DFT-PBEsol predicts that ordered Mg0.5Cd0.5S in C2/m has a static permittivity of 9.0.
DFT-PBEsol gives ferroelectric LiTaO3 a static permittivity of 40.8. In experiments on it, the static permittivity is 46 (298 K).
DFT-PBEsol gives Ag3NbSe4 in P-43m a static permittivity of 6.4.
DFT-PBEsol predicts that Y2LuAlO6 in R-3 (+2% biaxial strain in the (10-10) plane, other dimensions held) has a static permittivity of 18.3.